Calculated properties

Q: What does DFT (PBE) give for tungsten arsenide (WAs) (I4₁md)?
A: The ΔE_f is 0.26 eV per atom.

Q: What does DFT-LDA give for KRbO₈Br₂ (R3m)?
A: The ΔE_f is -0.61 eV per atom.

Task: estimate the DFT-LDA result for Na₆PBi (P-6m2) (+1.5% (0001) biaxial strain).
Answer: calculated band-gap energy 0.00 eV

Q: What does DFT-LDA give for Ge₄SSeTe₂ (C2/m) (external pressure of 1 GPa)?
A: The V/N is 22.1 Å³/atom.

As measured, unstrained CdS (wurtzite, P63mc) has a band gap of 2.42 eV (at Γ).
Q: What does hybrid DFT (HSE06) give for greenockite (cadmium sulfide) (+0.75% (0001) biaxial strain)?
A: The calculated minimum direct band gap is 2.131 eV.

Task: estimate the DFT (PBEsol) result for tantalum niobium antimonide (TaNbSb₂) (Imm2).
Answer: electronic DOS g(E_F) 0.116 states/eV per atom

Q: What does DFT (r2SCAN) give for Ru4Ge3Pb (R3) (remark: doubtful: it includes the strain energy of another functional's geometry)?
A: The ΔE_f is -0.03 eV per atom.

Task: estimate the DFT-LDA result for Na2SeO3 (P321) (+0.75% biaxial strain in the (0001) plane).
Answer: conduction-band effective mass 1.15 m0